formula & case & functional & remark & thermodynamic threshold energy at 0 K [eV] \\
\hline
gas-phase electron–WCl$_{4}$(OH) collision process yielding the WCl$_{3}$(OH)⁺ fragment ion, a neutral Cl atom and 2 free electrons & - & ωB97M-V//ωB97X-D3(BJ) & not checked against measurements & 10.87 \\
dissociative (e,2e) reaction of gas-phase SiFCl$_{2}$Br leading to neutral SiCl$_{2}$Br and the F⁺ ion & - & CCSD(T)//ωB97X-D3(BJ) & not checked against measurements & 23.92 \\
gas-phase electron–RuBr$_{2}$(CO)$_{3}$ collision process yielding the RuBr(CO)$_{3}$⁺ fragment ion, a neutral Br atom and 2 free electrons & - & PBE0-D3(BJ)//ωB97X-D3(BJ) & not checked against measurements & 10.49 \\
the gas-phase dissociative electron attachment e⁻ + GaMe2Et → GaMe2⁻ + C2H5 & - & B2GP-PLYP-D3(BJ)//ωB97X-D3(BJ) & not checked against measurements & 2.04 \\
dissociative electron attachment to gas-phase GaH$_{2}$I yielding I⁻ and GaH$_{2}$ & - & CCSD(T)//ωB97X-D3(BJ) & not checked against measurements & 0.31 \\
gas-phase dissociative electron attachment e⁻ + SiMe(NEt2) → SiMe⁻ + NEt2 & - & CCSD(T)//ωB97X-D3(BJ) & not checked against measurements & 3.21 \\
gas-phase DI process e⁻ + Co(SiCl$_{3}$)(CO) → 2e⁻ + Co(CO)⁺ + SiCl$_{3}$ & - & ωB97M-V//ωB97X-D3(BJ) & not checked against measurements & 9.74 \\
the gas-phase dissociative ionization e⁻ + AlMe(nBu) → AlMe + nBu⁺ (rearranged) + 2 e⁻ & - & CCSD(T)//ωB97X-D3(BJ) & not checked against measurements & 8.77 \\
the gas-phase dissociative ionization e⁻ + AsH(NH2) → AsH + NH2⁺ + 2 e⁻ & - & B2GP-PLYP-D3(BJ)//ωB97X-D3(BJ) & not checked against measurements & 13.79 \\
the gas-phase dissociative ionization e⁻ + CF2ClCF2Cl → CF2ClCFCl + F⁺ + 2 e⁻ & parent molecule: 1,2-dichlorotetrafluoroethane & CCSD(T)//ωB97X-D3(BJ) & - & 22.26 \\
gas-phase dissociative ionization e⁻ + YCl2(OMe) → YCl(OMe)⁺ + Cl + 2 e⁻ & - & ωB97M-V//ωB97X-D3(BJ) & not checked against measurements & 11.30 \\
gas-phase electron-impact dissociative ionization MoCl(CO)3 + e⁻ → Cl⁺ + Mo(CO)3 + 2e⁻ & - & B2GP-PLYP-D3(BJ)//ωB97X-D3(BJ) & not checked against measurements & 16.40 \\
dissociative electron attachment to gas-phase ReOCl yielding O⁻ and ReCl & - & PBE0-D3(BJ)//ωB97X-D3(BJ) & not checked against measurements; a ground state's spin is unsure & 5.20 \\
gas-phase dissociative electron attachment e⁻ + SbMe2(NHMe) → SbMe(NHMe)⁻ + CH3 & - & ωB97M-V//ωB97X-D3(BJ) & not checked against measurements & 1.58 \\
gas-phase dissociative electron attachment e⁻ + Ga(OEt)3 → Ga(OEt)2⁻ + OEt & - & ωB97M-V//ωB97X-D3(BJ) & not checked against measurements; a structure keeps a stray imaginary mode & 1.38 \\
the gas-phase dissociative ionization e⁻ + Zr(NH2)(NMe2)2 → Zr(NH2)(NMe2) + NMe2⁺ + 2 e⁻ & - & PBE0-D3(BJ)//ωB97X-D3(BJ) & not checked against measurements; a ground state's spin is unsure; the ion is taken intact, though it has a lower isomer & 12.60 \\
gas-phase ion-pair formation e⁻ + SnCl4(OMe2) → SnCl4⁻ + Me2O⁺ + e⁻ & - & ωB97M-V//ωB97X-D3(BJ) & not checked against measurements & 7.70 \\
electron-induced dipolar dissociation of gaseous AlH$_{2}$(PH$_{3}$) into H⁻ and AlH(PH$_{3}$)⁺ & - & PBE0-D3(BJ)//ωB97X-D3(BJ) & not checked against measurements & 8.69 \\
gas-phase ion-pair formation e⁻ + MgH(tBu) → MgH⁻ + tBu⁺ + e⁻ & - & B2GP-PLYP-D3(BJ)//ωB97X-D3(BJ) & not checked against measurements & 8.02 \\
gas-phase electron–MgClBr collision process yielding the MgCl⁺ fragment ion, a neutral Br atom and 2 free electrons & - & B2GP-PLYP-D3(BJ)//ωB97X-D3(BJ) & not checked against measurements & 11.81 \\
dissociative electron attachment to gas-phase CrO$_{2}$F yielding O⁻ and CrOF & - & r²SCAN-D4//ωB97X-D3(BJ) & not checked against measurements & 3.65 \\
gas-phase dissociative ionization e⁻ + TaF4(OiPr) → TaF4 + OiPr⁺ (rearranged) + 2 e⁻ & - & PBE0-D3(BJ)//ωB97X-D3(BJ) & not checked against measurements & 10.25 \\
gas-phase dissociative electron attachment e⁻ + nBu → C2H5⁻ + C2H4 & parent molecule: butyl radical & B2GP-PLYP-D3(BJ)//ωB97X-D3(BJ) & not checked against measurements & 1.25 \\
the gas-phase dissociative ionization e⁻ + TeF4 → TeF3 + F⁺ + 2 e⁻ & - & CCSD(T)//ωB97X-D3(BJ) & not checked against measurements & 21.85 \\